Calculated properties

compound	symmetry	case	theory	remark	oxygen-17 hyperfine interaction tensor eigenvalue closest to zero [MHz]	¹⁷O principal hyperfine coupling constant (middle by magnitude) [MHz]	¹⁷O principal hyperfine coupling constant (largest in magnitude) [MHz]	core correction A_1c to the ¹⁷O Fermi-contact hyperfine coupling [MHz]
low quartz (silica)	-	C on the Si site, charge +1, spin 1/2, about C1 symmetry, nucleus: O with 2 Si at 1.60 to 1.62 Å, 2.58 Å from the atom with the most spin	HSE06	-	6.94	6.97	-21.0	7.51
monoclinic hafnium oxide	P2_1/c, no. 14	complex formed by Al on the Hf site and N on the O site, charge +1, spin 1/2, on the O site with 3 Hf at a mean 2.08 Å, about C1 symmetry, nucleus: O with 3 Hf at 2.05 to 2.13 Å, 2.64 Å from the atom with the most spin	HSE06	this charge is never the stable one	-10.0	-10.1	-19.4	2.10